[scalar-relativistic CCSD(T)] nitrogen–iodine neutral-atom pair in isolation, lowest electronic state found, relative to the separate atoms (remark: not checked against measurements): interaction energy (0.7 Å apart) = 268.1 eV, interaction energy (0.8 Å apart) = 170.0 eV, interaction energy (0.9 Å apart) = 110.9 eV, interaction energy (1 Å apart) = 70.02 eV, interaction energy (1.1 Å apart) = 42.72 eV, interaction energy (1.2 Å apart) = 25.06 eV
[scalar-relativistic PBE0] gold–thallium neutral-atom pair in isolation, lowest electronic state found, relative to the separate atoms (remark: not checked against measurements): interaction energy (0.45 Å apart) = 8296.7 eV, interaction energy (0.5 Å apart) = 5773.7 eV, interaction energy (0.6 Å apart) = 3038.1 eV, interaction energy (0.7 Å apart) = 1718.7 eV, interaction energy (0.8 Å apart) = 1014.3 eV, interaction energy (0.9 Å apart) = 619.9 eV
[scalar-relativistic PBE0] an isolated pair of neutral Xe and Hg atoms, lowest electronic state found, relative to the separate atoms (remark: not checked against measurements): interaction energy (1.5 Å apart) = 48.00 eV, interaction energy (1.6 Å apart) = 33.32 eV, interaction energy (1.8 Å apart) = 16.58 eV, interaction energy (2 Å apart) = 8.598 eV, interaction energy (2.2 Å apart) = 4.631 eV, interaction energy (2.4 Å apart) = 2.561 eV
[scalar-relativistic LDA] cadmium–tin neutral-atom pair in isolation, lowest electronic state found, relative to the separate atoms (remark: not checked against measurements): interaction energy (0.35 Å apart) = 9030.1 eV, interaction energy (0.4 Å apart) = 6250.8 eV, interaction energy (0.45 Å apart) = 4531.8 eV, interaction energy (0.5 Å apart) = 3376.3 eV, interaction energy (0.6 Å apart) = 1918.5 eV, interaction energy (0.7 Å apart) = 1103.5 eV
[scalar-relativistic PBE0] isolated system of two neutral lanthanum atoms, lowest electronic state found, relative to the separate atoms (remark: not checked against measurements): interaction energy (0.35 Å apart) = 11115.0 eV, interaction energy (0.4 Å apart) = 7648.4 eV, interaction energy (0.45 Å apart) = 5422.4 eV, interaction energy (0.5 Å apart) = 3824.8 eV, interaction energy (0.6 Å apart) = 2084.0 eV, interaction energy (0.7 Å apart) = 1253.5 eV
[scalar-relativistic LDA] copper–tantalum neutral-atom pair in isolation, lowest electronic state found, relative to the separate atoms (remark: not checked against measurements): interaction energy (0.8 Å apart) = 404.8 eV, interaction energy (0.9 Å apart) = 235.7 eV
[scalar-relativistic r2SCAN] xenon–iridium neutral-atom pair in isolation, lowest electronic state found, relative to the separate atoms (remark: not checked against measurements; lacks spin-orbit coupling, which matters here): interaction energy (1.2 Å apart) = 138.8 eV, interaction energy (1.3 Å apart) = 89.96 eV, interaction energy (1.4 Å apart) = 58.11 eV, interaction energy (1.5 Å apart) = 37.53 eV, interaction energy (1.6 Å apart) = 24.14 eV, interaction energy (1.8 Å apart) = 9.718 eV
[scalar-relativistic Hartree-Fock] beryllium–palladium neutral-atom pair in isolation, lowest electronic state found, relative to the separate atoms (remark: not checked against measurements): interaction energy (0.4 Å apart) = 742.8 eV, interaction energy (0.45 Å apart) = 535.1 eV, interaction energy (0.5 Å apart) = 395.8 eV, interaction energy (0.6 Å apart) = 229.8 eV, interaction energy (0.7 Å apart) = 138.8 eV, interaction energy (0.8 Å apart) = 84.54 eV
[scalar-relativistic LDA] neon–titanium neutral-atom pair in isolation, lowest electronic state found, relative to the separate atoms (remark: not checked against measurements): interaction energy (0.4 Å apart) = 977.0 eV, interaction energy (0.45 Å apart) = 707.5 eV, interaction energy (0.5 Å apart) = 510.9 eV, interaction energy (0.6 Å apart) = 277.4 eV, interaction energy (0.7 Å apart) = 161.9 eV, interaction energy (0.8 Å apart) = 101.2 eV
[scalar-relativistic ωB97M-V] phosphorus–technetium neutral-atom pair in isolation, lowest electronic state found, relative to the separate atoms (remark: not checked against measurements): interaction energy (1.8 Å apart) = -1.818 eV, interaction energy (2 Å apart) = -2.843 eV
[scalar-relativistic LDA] magnesium–gold neutral-atom pair in isolation, lowest electronic state found, relative to the separate atoms (remark: not checked against measurements): interaction energy (1.2 Å apart) = 46.66 eV, interaction energy (1.3 Å apart) = 29.55 eV, interaction energy (1.4 Å apart) = 18.52 eV, interaction energy (1.5 Å apart) = 11.29 eV, interaction energy (1.6 Å apart) = 6.499 eV, interaction energy (1.8 Å apart) = 1.160 eV
[scalar-relativistic ωB97M-V] isolated system of two neutral rhenium atoms, lowest electronic state found, relative to the separate atoms (remark: not checked against measurements; lacks spin-orbit coupling, which matters here): interaction energy (1.1 Å apart) = 165.9 eV, interaction energy (1.2 Å apart) = 99.15 eV, interaction energy (1.3 Å apart) = 58.42 eV, interaction energy (1.4 Å apart) = 33.38 eV, interaction energy (1.5 Å apart) = 18.19 eV, interaction energy (1.6 Å apart) = 9.207 eV
[scalar-relativistic MP2] cobalt–palladium neutral-atom pair in isolation, lowest electronic state found, relative to the separate atoms (remark: not checked against measurements): interaction energy (1.3 Å apart) = 26.61 eV, interaction energy (1.4 Å apart) = 16.62 eV, interaction energy (1.8 Å apart) = 1.386 eV, interaction energy (2 Å apart) = -0.517 eV
[scalar-relativistic ωB97M-V] iron–xenon neutral-atom pair in isolation, lowest electronic state found, relative to the separate atoms (remark: not checked against measurements): interaction energy (0.7 Å apart) = 666.2 eV, interaction energy (0.8 Å apart) = 414.9 eV, interaction energy (0.9 Å apart) = 261.7 eV, interaction energy (1 Å apart) = 164.0 eV, interaction energy (1.1 Å apart) = 105.7 eV, interaction energy (1.2 Å apart) = 71.24 eV
[scalar-relativistic CCSD(T)] rubidium–silver neutral-atom pair in isolation, lowest electronic state found, relative to the separate atoms (remark: not checked against measurements): interaction energy (0.45 Å apart) = 3531.5 eV, interaction energy (0.5 Å apart) = 2546.4 eV, interaction energy (0.6 Å apart) = 1439.7 eV, interaction energy (0.7 Å apart) = 869.7 eV, interaction energy (0.8 Å apart) = 532.1 eV, interaction energy (0.9 Å apart) = 323.6 eV
[scalar-relativistic CCSD(T)] gallium–hafnium neutral-atom pair in isolation, lowest electronic state found, relative to the separate atoms (remark: not checked against measurements): interaction energy (0.9 Å apart) = 267.3 eV
[scalar-relativistic Hartree-Fock] krypton–gold neutral-atom pair in isolation, lowest electronic state found, relative to the separate atoms (remark: not checked against measurements): interaction energy (1.4 Å apart) = 43.59 eV, interaction energy (1.5 Å apart) = 29.11 eV, interaction energy (1.6 Å apart) = 19.52 eV, interaction energy (1.8 Å apart) = 8.923 eV, interaction energy (2 Å apart) = 4.262 eV, interaction energy (2.2 Å apart) = 2.196 eV
[scalar-relativistic ωB97M-V] isolated system of two neutral sodium atoms, lowest electronic state found, relative to the separate atoms (remark: not checked against measurements): interaction energy (0.8 Å apart) = 92.08 eV, interaction energy (0.9 Å apart) = 56.13 eV, interaction energy (1 Å apart) = 34.19 eV, interaction energy (1.1 Å apart) = 21.11 eV, interaction energy (1.2 Å apart) = 13.29 eV, interaction energy (1.3 Å apart) = 8.559 eV
[scalar-relativistic Hartree-Fock] chlorine–nickel neutral-atom pair in isolation, lowest electronic state found, relative to the separate atoms (remark: not checked against measurements): interaction energy (1.1 Å apart) = 40.78 eV, interaction energy (1.2 Å apart) = 26.98 eV, interaction energy (1.3 Å apart) = 17.50 eV, interaction energy (1.4 Å apart) = 10.89 eV, interaction energy (1.5 Å apart) = 6.374 eV, interaction energy (1.6 Å apart) = 3.370 eV
[scalar-relativistic LDA] nickel–technetium neutral-atom pair in isolation, lowest electronic state found, relative to the separate atoms (remark: not checked against measurements): interaction energy (1.3 Å apart) = 19.62 eV, interaction energy (1.4 Å apart) = 10.02 eV, interaction energy (1.5 Å apart) = 4.107 eV, interaction energy (1.6 Å apart) = 0.414 eV, interaction energy (1.8 Å apart) = -3.388 eV, interaction energy (2 Å apart) = -4.481 eV
[scalar-relativistic r2SCAN] an isolated pair of neutral Ca and Pb atoms, lowest electronic state found, relative to the separate atoms (remark: not checked against measurements; lacks spin-orbit coupling, which matters here): interaction energy (1.6 Å apart) = 20.25 eV, interaction energy (1.8 Å apart) = 9.634 eV, interaction energy (2 Å apart) = 4.418 eV, interaction energy (2.2 Å apart) = 1.599 eV, interaction energy (2.4 Å apart) = -0.154 eV, interaction energy (2.6 Å apart) = -1.097 eV
[scalar-relativistic Hartree-Fock] lithium–tellurium neutral-atom pair in isolation, lowest electronic state found, relative to the separate atoms (remark: not checked against measurements): interaction energy (0.8 Å apart) = 87.55 eV, interaction energy (0.9 Å apart) = 56.43 eV, interaction energy (1 Å apart) = 37.68 eV, interaction energy (1.1 Å apart) = 25.98 eV, interaction energy (1.2 Å apart) = 18.25 eV, interaction energy (1.3 Å apart) = 12.85 eV
[scalar-relativistic LDA] fluorine–barium neutral-atom pair in isolation, lowest electronic state found, relative to the separate atoms (remark: not checked against measurements): interaction energy (1.1 Å apart) = 40.30 eV, interaction energy (1.2 Å apart) = 22.38 eV, interaction energy (1.3 Å apart) = 11.48 eV, interaction energy (1.4 Å apart) = 4.654 eV, interaction energy (1.5 Å apart) = 0.228 eV, interaction energy (1.6 Å apart) = -2.696 eV
[scalar-relativistic PBE0] an isolated pair of neutral Sc and Lu atoms, lowest electronic state found, relative to the separate atoms (remark: not checked against measurements): interaction energy (0.3 Å apart) = 8466.6 eV, interaction energy (0.35 Å apart) = 5635.1 eV, interaction energy (0.4 Å apart) = 3855.2 eV, interaction energy (0.45 Å apart) = 2679.4 eV, interaction energy (0.5 Å apart) = 1905.9 eV, interaction energy (0.6 Å apart) = 1036.5 eV
[scalar-relativistic r2SCAN] tungsten–mercury neutral-atom pair in isolation, lowest electronic state found, relative to the separate atoms (remark: not checked against measurements; lacks spin-orbit coupling, which matters here): interaction energy (2 Å apart) = 4.764 eV, interaction energy (2.2 Å apart) = 1.565 eV, interaction energy (2.4 Å apart) = 0.181 eV, interaction energy (2.6 Å apart) = -0.344 eV, interaction energy (2.8 Å apart) = -0.479 eV
[scalar-relativistic CCSD(T)] beryllium–iron neutral-atom pair in isolation, lowest electronic state found, relative to the separate atoms (remark: not checked against measurements): interaction energy (0.8 Å apart) = 45.75 eV, interaction energy (0.9 Å apart) = 27.34 eV, interaction energy (1 Å apart) = 17.07 eV, interaction energy (1.1 Å apart) = 11.21 eV, interaction energy (1.2 Å apart) = 7.387 eV, interaction energy (1.3 Å apart) = 4.847 eV
[scalar-relativistic MP2] germanium–lead neutral-atom pair in isolation, lowest electronic state found, relative to the separate atoms (remark: not checked against measurements): interaction energy (0.8 Å apart) = 580.6 eV, interaction energy (0.9 Å apart) = 355.2 eV, interaction energy (1 Å apart) = 218.3 eV
[scalar-relativistic Hartree-Fock] isolated system of two neutral neon atoms, lowest electronic state found, relative to the separate atoms (remark: the same calculation in r2SCAN missed its lab check on noble gases' repulsion below 80 eV): interaction energy (1.4 Å apart) = 6.151 eV, interaction energy (1.5 Å apart) = 3.881 eV, interaction energy (1.6 Å apart) = 2.451 eV, interaction energy (1.8 Å apart) = 0.979 eV, interaction energy (2 Å apart) = 0.391 eV, interaction energy (2.2 Å apart) = 0.156 eV
[scalar-relativistic MP2] an isolated pair of neutral Ga and Tc atoms, lowest electronic state found, relative to the separate atoms (remark: not checked against measurements): interaction energy (0.3 Å apart) = 8440.6 eV, interaction energy (0.35 Å apart) = 5675.9 eV, interaction energy (0.4 Å apart) = 3927.2 eV, interaction energy (0.45 Å apart) = 2819.1 eV, interaction energy (0.5 Å apart) = 2073.8 eV, interaction energy (0.6 Å apart) = 1086.2 eV
[scalar-relativistic Hartree-Fock] carbon–zirconium neutral-atom pair in isolation, lowest electronic state found, relative to the separate atoms (remark: not checked against measurements): interaction energy (0.9 Å apart) = 65.09 eV, interaction energy (1 Å apart) = 37.76 eV, interaction energy (1.1 Å apart) = 21.49 eV, interaction energy (1.2 Å apart) = 11.62 eV, interaction energy (1.3 Å apart) = 5.670 eV, interaction energy (1.4 Å apart) = 2.234 eV
[scalar-relativistic LDA] sulfur–palladium neutral-atom pair in isolation, lowest electronic state found, relative to the separate atoms (remark: not checked against measurements): interaction energy (0.6 Å apart) = 762.8 eV, interaction energy (0.7 Å apart) = 462.2 eV, interaction energy (0.8 Å apart) = 280.0 eV, interaction energy (0.9 Å apart) = 166.1 eV, interaction energy (1 Å apart) = 98.89 eV, interaction energy (1.1 Å apart) = 59.23 eV
[scalar-relativistic Hartree-Fock] krypton–platinum neutral-atom pair in isolation, lowest electronic state found, relative to the separate atoms (remark: not checked against measurements; lacks spin-orbit coupling, which matters here): interaction energy (1.8 Å apart) = 7.220 eV, interaction energy (2 Å apart) = 3.293 eV, interaction energy (2.2 Å apart) = 1.816 eV, interaction energy (2.4 Å apart) = 1.080 eV, interaction energy (2.6 Å apart) = 0.610 eV